Calculated properties

1. alpha-quartz SiO2 (P3221), Al on Si's site next to N on O's site, charge 0, C1 symmetry, atom: the defect's N, with 1 Si and 1 Al as neighbours: r2SCAN Si-N-Al angle 149 °